Calculated properties

Ba$_4$N$_2$HBr (R$\bar{3}$m), (11$\bar{2}$0) surface, thickness t = 4.0 Å by TM -> ionization potential (IP) 2.19 eV
TiMoTe4 (P-3m1), I substituting for Te (site 1 of 4), 1 in 24 by r²SCAN+rVV10 -> electronic density of states near the Fermi level (within about 0.4 eV) 0.332 states/eV per atom